{"formula": "a-In–Ga–Zn–O with cation ratio In:Ga:Zn = 2:2:1", "case": "Ga atom (bonded to 4 O; 3.73 Å from the defect) at interstitial H (charge +1; as a hydroxyl; nearest metals Ga at 2.4 Å, In at 2.5 Å, Ga at 2.5 Å, Zn at 2.6 Å and Ga at 2.9 Å)", "xc": "LAK on r²SCAN geometries", "remark": "such values missed their lab check; a learned potential made the glass", "quadrupole coupling C_Q of ⁷¹Ga [MHz]": 17.9}
{"formula": "orthorhombic La3Li4Ge4", "sg": "Immm", "case": "r2SCAN structure, axes a < b < c", "xc": "HSE06 + Boltzmann transport with a constant mean free path", "remark": "the same calculation in r2SCAN missed its lab check; so anisotropic that a polycrystal's value can lie far from the mean", "ordinary weak-field Hall coefficient at 295 K (negative if electron-like) (field along a) [×10⁻¹⁰ m³/C]": -6.99, "ordinary weak-field Hall coefficient at 295 K (negative if electron-like) (field along b) [×10⁻¹⁰ m³/C]": 14.1, "ordinary weak-field Hall coefficient at 295 K (negative if electron-like) (field along c) [×10⁻¹⁰ m³/C]": 15.5, "ordinary weak-field Hall coefficient at 295 K (negative if electron-like) (averaged over directions) [×10⁻¹⁰ m³/C]": 7.55}
{"formula": "OH-terminated amorphous Al2O3 (7.2 OH nm⁻²)", "case": "reaction O-[C3H7Cl2Si]* + MoCl5 → O-MoCl4* + [C3H7Cl2Si]Cl at a full inhibitor layer of trichloro(propyl)silane (bound by Si(nPr)Cl3 + H* → SiC3H7Cl2* + HCl; 2.7 per nm²), 1.11 nm² cell", "xc": "HSE06-D3(BJ)//r²SCAN+rVV10", "remark": "not checked against measurements; one patch of a glass that a learned potential made; the slab has a lower form", "transition-state energy (relative to the separated reactants) [eV]": 0.58, "activation barrier (from the adsorbed state) [eV]": 1.62, "reaction energy (from the separated reactants to the adsorbed products) [eV]": -0.61, "reaction energy (from the separated reactants to the separated products) [eV]": -0.36}
{"formula": "gas-phase fragmentation of the loose ion–neutral complex CH3Br⁻ to H⁻ + CH2Br", "xc": "ωB97M-V//ωB97X-D3(BJ)", "remark": "not checked against measurements", "dissociation energy at 0 K [eV]": 3.96}
{"formula": "layered hexagonal (held flat) Al0.75Sc0.25N with Si on 6.25% of the cation sites and compensating vacancies on 2.08% of the cation sites", "case": "stress-free, one quasi-random Al32Sc12Si3N48 cell", "xc": "PBEsol", "remark": "not checked against measurements", "lattice constant a [Å]": 3.388, "lattice constant c [Å]": 4.245}
{"formula": "Ta", "sg": "Im-3m", "case": "under a constant hydrostatic pressure of 4 GPa, in tension along [111], other stresses relaxed, stress and strain counted from the hydrostatic state", "xc": "RPBE", "remark": "not checked against measurements; in r2SCAN an instability sets in before the peak", "ideal tensile strength (first peak of the true stress) [GPa]": 29.3, "engineering tensile strain at the peak stress [%]": 35}
{"formula": "gas-phase dissociative electron attachment e⁻ + SiCl2(NMe2)2 → SiCl2(NMe2)⁻ + NMe2", "xc": "ωB97M-V//ωB97X-D3(BJ)", "remark": "not checked against measurements", "thermochemical threshold energy at 0 K [eV]": 1.85}
{"formula": "gas-phase reaction TeH(SiH3) → Te + SiH4", "xc": "CCSD(T)//PBE0-D3(BJ)", "remark": "not checked against measurements; spin-orbit coupling is treated only roughly", "reaction enthalpy at 298 K [kJ/mol]": 150.5}
{"formula": "pseudomorphic Re on Mo(100)", "case": "2 monolayers", "xc": "r²SCAN+rVV10", "remark": "the slab's magnetism may be an artefact", "work function [eV]": 4.46, "shortest distance from the first layer to substrate Mo [Å]": 2.79, "Bader charge per atom of the first layer [e]": -0.11, "magnitude of the top layer's Hirshfeld spin moment per atom [μB]": 0.00, "top layer's d-band centre relative to the Fermi level [eV]": -0.96}
{"formula": "scission of SiICH3* into SiCH3* and I* on the (011) face of PtSi terminated by Si (axes b < a < c)", "xc": "harmonic transition-state theory on RPBE//rev-vdW-DF2", "log10 of the forward rate constant in s⁻¹ (200 °C)": 10.5, "log10 of the forward rate constant in s⁻¹ (300 °C)": 10.8, "log10 of the forward rate constant in s⁻¹ (400 °C)": 11.0, "log10 of the backward rate constant in s⁻¹ (300 °C, per site at unit coverages)": 7.2}
{"formula": "ZrN", "sg": "Fm-3m", "case": "Ni migration by the vacancy mechanism, on N's site, paired with a vacancy of N", "xc": "r2SCAN", "Bader charge of Ni (at the transition state) [e]": -1.41, "magnetic moment of Ni (at the transition state) [μB]": 0.0, "relaxation volume (at the transition state) [Å³]": 15.9, "shortest Ni-N distance (at the transition state) [Å]": 1.95, "shortest Ni-Zr distance (at the transition state) [Å]": 2.37}
{"formula": "amorphous In-Ga-Zn oxide (In:Ga:Zn = 3:1:2)", "case": "Ga atom (bonded to 4 O; 2.78 Å from the defect) at an O vacancy holding two H (charge 0; as two H on metals; the missing O was bonded to 1 In, 1 Ga and 2 Zn; nearest metals Zn at 1.9 Å, Ga at 1.9 Å, Zn at 2.2 Å, In at 2.8 Å and Ga at 3.4 Å)", "xc": "r2SCAN", "remark": "such values missed their lab check; a learned potential made the glass", "quadrupole coupling C_Q of ⁷¹Ga [MHz]": 20.9, "field-gradient asymmetry η": 0.45}
{"formula": "hydroxylated monoclinic ZrO2(-111), with 4.5 bridging OH per nm²", "case": "bis(tert-butylimido)bis(dimethylamido)molybdenum adsorbed, 1.33 nm² cell", "xc": "rev-vdW-DF2//r²SCAN+rVV10", "remark": "not checked against measurements; includes a rearrangement of the surface", "molecular adsorption energy (negative if bound) [eV]": -1.67}
{"formula": "bare (110) face of tungsten", "case": "reaction C4H9* + NH3 → C4H10 + NH2* at a full inhibitor layer of butanethiol (bound by BuSH → C4H9* + S* + ½ H2; 2.7 per nm²), 1.48 nm² cell", "xc": "optB88-vdW//r²SCAN+rVV10", "remark": "r2SCAN+rVV10 missed its lab check on layers' densities and losses; includes a rearrangement of the surface", "activation barrier (from the adsorbed state) [eV]": 0.90}
{"formula": "Ru", "sg": "P63/mmc", "case": "(20-21) surface, unreconstructed, terrace ending in a close pair of planes, vicinal to (10-10), lowest-energy edge termination in PBEsol, whose least coordinated atom is Ru with 8 neighbours", "xc": "PBEsol", "remark": "not checked against measurements", "surface energy [J/m²]": 3.47}
{"formula": "amorphous InGaZnO4 cooled from the melt at 3 K/ps", "case": "In atom (neighbours O at 2.09, 2.13, 2.24, 2.26, 2.27 and 2.29 Å; nearest metal Ga at 3.07 Å; 4.62 Å from the defect) at an O vacancy (charge +1; the missing O was bonded to 3 In; nearest metals In at 1.8 Å, In at 2.3 Å, In at 2.4 Å, Ga at 2.9 Å and Ga at 3.5 Å)", "xc": "LAK on r²SCAN geometries", "remark": "not checked against measurements; a learned potential made the glass; it may ionize in a larger cell; the isotropic part lacks core polarization; this form is never the stable one in HSE06", "isotropic ¹¹⁵In hyperfine coupling [MHz]": 119, "principal ¹¹⁵In hyperfine value (smallest in size) [MHz]": 117, "principal ¹¹⁵In hyperfine value (middle in size) [MHz]": 117, "principal ¹¹⁵In hyperfine value (largest in size) [MHz]": 123}
{"formula": "initially clean TiN(100) after adsorption of 16.8 H atoms per nm²", "case": "reaction H(g) → H(surface), 0.71 nm² cell", "xc": "RPBE//r²SCAN+rVV10", "remark": "not checked against measurements; a rebuilt layer, which a real surface needn't reach", "mean reaction energy (from zero up to this coverage) [eV]": -2.17}
{"formula": "the gas-phase reaction Se(OEt)2 → Se(OH)(OEt) + C2H4", "xc": "PBE0-D3(BJ)", "magnitude of the transition state's imaginary frequency [cm-1]": 1477, "C-H distance in the transition state (breaking bond) [Å]": 1.329, "O-C distance in the transition state (breaking bond) [Å]": 2.043, "O-H distance in the transition state (forming bond) [Å]": 1.310}
{"formula": "isolated neutral Tc–W atom pair", "case": "lowest electronic state found, head-on collision, by centre-of-mass energy", "xc": "scalar-relativistic ωB97M-V", "remark": "not checked against measurements; lacks spin-orbit coupling, which matters here", "distance of closest approach (at 1 eV) [Å]": 1.668, "distance of closest approach (at 3 eV) [Å]": 1.617, "distance of closest approach (at 10 eV) [Å]": 1.505, "distance of closest approach (at 30 eV) [Å]": 1.354, "distance of closest approach (at 100 eV) [Å]": 1.145}
{"formula": "adsorbate-free Ge(001)-(2×1)", "case": "reaction SiH2Cl2(g) → SiHCl2* + H* (dissociative adsorption; SiHCl2 goes to the P atom and H to the Ge atom) at the two atoms of one dimer (bare Ge and bare P), 2.56 nm² cell", "xc": "transition-state theory on HSE06-D3(BJ)//r²SCAN+rVV10", "remark": "r2SCAN+rVV10 missed its lab check on barriers; its electronic state is in doubt", "log10 of the rate of crossing the barrier in s⁻¹ (from the gas at 1 Torr, per free site, 300 °C)": 2.6, "log10 of the rate of crossing the barrier in s⁻¹ (from the gas at 1 Torr, per free site, 400 °C)": 2.3, "log10 of the rate of crossing the barrier in s⁻¹ (from the gas at 1 Torr, per free site, 500 °C)": 2.2}
{"formula": "gas-phase dissociative ionization e⁻ + TeH(SiMe3) → TeH⁺ + SiMe3 + 2 e⁻", "xc": "r²SCAN-D4//ωB97X-D3(BJ)", "remark": "not checked against measurements", "thermochemical threshold energy at 0 K [eV]": 11.84}
{"formula": "Si0.5Ge0.5(100) (2×1) reconstruction with one F on each atom of the dimers", "case": "etch step F2(g) → F (on its neighbour Si and a further Si) + F (on its neighbour Si), with the surface's Si-Si parted (the first reaction of F2 near the Ge-Si dimer bond of (*Si)2(*SiF)GeF), at a site where one Ge atom starts bonded to F at 1.74, Si at 2.40, Si at 2.41, Si at 2.46 Å, 1.22 nm² cell", "xc": "RPBE//r²SCAN+rVV10", "remark": "r2SCAN+rVV10 missed its lab check on barriers; another bond may react more easily; one random arrangement of the alloy; the saddle may be that of another motion", "activation barrier (from the adsorbed state) [eV]": 0.07, "transition-state energy (relative to the separated reactants) [eV]": 0.30, "reverse barrier [eV]": 5.51, "overall barrier (largest rise from any state to a later one) [eV]": 0.30}
{"formula": "gas-phase reaction AlF3 + NH3 → AlF2(NH2) + HF", "xc": "CCSD(T)//PBE0-D3(BJ)", "remark": "not checked against measurements", "reaction enthalpy at 298 K [kJ/mol]": 76.3}
{"formula": "Ga-Zn-O in the amorphous phase (Ga:Zn at. ratio 5:1)", "case": "Ga atom (neighbours O at 1.87, 1.89, 1.89 and 1.96 Å; H at 1.74 Å; nearest metal Ga at 2.87 Å; 1.74 Å from the defect) at an O vacancy holding one H (charge 0; as H on metal; the missing O was bonded to 3 Ga; nearest metals Ga at 1.6 Å, Ga at 1.8 Å, Ga at 2.3 Å, Ga at 3.4 Å and Ga at 3.5 Å)", "xc": "HSE06 on r²SCAN geometries", "remark": "a learned potential made the glass; this form is never the stable one in HSE06", "net s spin on the atom (in its PAW sphere) [electrons]": 0.010, "net p spin on the atom (in its PAW sphere) [electrons]": 0.013, "net d spin on the atom (in its PAW sphere) [electrons]": 0.006}